Simulation summary

With a hydrogen-like model (on r²SCAN's band mass), we obtain for the point defect Ta_Ge in Zn₂SnGeN₄ (Pmn2₁) (remark: a hydrogen-like estimate) an EC − ED (HSE06) of 0.02 eV and a min(ET − EV, EC − ET) for the deepest defect level in HSE06 of 0.02 eV.
With the study of a defect in HSE06 (with r²SCAN's lattice and size correction), we obtain for Ti on Y's site in Y3BiS6 (P21/m) an EC − ED (HSE06) of 1.14 eV, a HSE06 acceptor ionisation energy of the defect, measured from the top of the valence band of 2.19 eV and a min(ET − EV, EC − ET) for the deepest defect level in HSE06 of 1.14 eV.
Calculations on the point defect Mn_In in InGaN₂ (Pmc2₁) with the study of a defect in HSE06 (with r²SCAN's lattice and size correction) yield an EC − ED (HSE06) of 1.04 eV, a HSE06 acceptor ionisation energy of the defect, measured from the top of the valence band of 1.34 eV and a min(ET − EV, EC − ET) for the deepest defect level in HSE06 of 0.55 eV.
Calculations on the point defect Zr_Lu in Lu₃TaO₇ (C222₁) with the study of a defect in HSE06 (with r²SCAN's lattice and size correction) yield an EC − ED (HSE06) of 1.19 eV, a HSE06 acceptor ionisation energy of the defect, measured from the top of the valence band of 3.93 eV and a min(ET − EV, EC − ET) for the deepest defect level in HSE06 of 1.19 eV.
Calculations on the point defect Sn_Al in Al₂WO₆ (P-31m) with the study of a defect in HSE06 (with r²SCAN's lattice and size correction) yield an EC − ED (HSE06) of 0.59 eV and a min(ET − EV, EC − ET) for the deepest defect level in HSE06 of 0.59 eV.
With the study of a defect in HSE06 (in r²SCAN+rVV10's lattice), we obtain for the point defect Se_N in C₄N₆ (Cmce) an EC − ED (HSE06) of 2.54 eV and a min(ET − EV, EC − ET) for the deepest defect level in HSE06 of 0.45 eV.
Calculations on interstitial Ag in AgMg2AlTe4 (I-42m) with the study of a defect in HSE06 (with r²SCAN+rVV10's lattice and size correction) yield an EC − ED (HSE06) of 0.79 eV, a HSE06 acceptor ionisation energy of the defect, measured from the top of the valence band of 2.68 eV and a min(ET − EV, EC − ET) for the deepest defect level in HSE06 of 0.79 eV.
With the study of a defect in HSE06 (with r²SCAN's lattice and size correction), we obtain for a vanadium-on-Lu substitution in Lu₆WO₁₂ (R-3) an EC − ED (HSE06) of 1.79 eV, a HSE06 acceptor ionisation energy of the defect, measured from the top of the valence band of 3.59 eV and a min(ET − EV, EC − ET) for the deepest defect level in HSE06 of 1.79 eV.